First-principles data

According to r2SCAN, BeP2 in P41212 has an average phonon frequency of the Be atoms of 523 1/cm and an average phonon frequency of the P atoms of 327 1/cm.
At the r2SCAN level, orthorhombic Al2GeO4 in Ama2, #40 shows a largest ω_LO among the polar modes of 1088 1/cm.